Simulation summary

* Ca2NaKF2Br4 (space group Amm2): DFT-PBEsol (remark: doubtful) reciprocal of the direction-averaged inverse hole effective mass 1.649 m_e
* K2Sb2STe2Se (space group P1): DFT (r2SCAN) reciprocal of the direction-averaged inverse hole effective mass 1.112 m_e
* MnHfCl6 (space group R-3): hybrid DFT (HSE06) reciprocal of the direction-averaged inverse hole effective mass 1.314 m_e, largest local spin magnetic moment μ_spin 4.639 Bohr magnetons
* HgLi2GeS2Te2 (space group C2): DFT (r2SCAN) (remark: doubtful) reciprocal of the direction-averaged inverse hole effective mass 0.530 m_e
* Sn2SrTe3 (space group P-3m1): TM reciprocal of the direction-averaged inverse hole effective mass 0.178 m_e
* Ga3InBNP4 (space group Cm): DFT (r2SCAN) reciprocal of the direction-averaged inverse hole effective mass 0.251 m_e, enthalpy of mixing ΔH_mix from the Cm end members Ga4BNP4 and In4BNP4 16.18 meV atom⁻¹
* BGa2As2Sb (space group P3m1): SCAN reciprocal of the direction-averaged inverse hole effective mass 0.135 m_e
* SnK2H6 (space group Fm-3m): DFT-PBEsol reciprocal of the direction-averaged inverse hole effective mass 0.733 m_e, shear modulus (VRH average) 8.76 GPa, Hill-averaged Young's modulus 22.27 GPa, elastic stiffness constant C11 25.90 GPa, elastic stiffness constant C12 11.46 GPa
* RbInBr6 (space group P1): mBEEF (remark: doubtful) reciprocal of the direction-averaged inverse hole effective mass 3.352 m_e
* Pb4S3Se (space group Pmmm): WC (remark: doubtful: the gap is so narrow that the bands may be inverted) reciprocal of the direction-averaged inverse hole effective mass 0.113 m_e
* SnSi6C7 (space group R3m): GFN1-xTB (tight binding) reciprocal of the direction-averaged inverse hole effective mass 1.599 m_e
* SnGe2Si6C (space group Cm): hybrid DFT (HSE06) reciprocal of the direction-averaged inverse hole effective mass 0.207 m_e, enthalpy of mixing ΔH_mix from the Cm end members Ge3Si6C and Sn3Si6C -34.43 meV atom⁻¹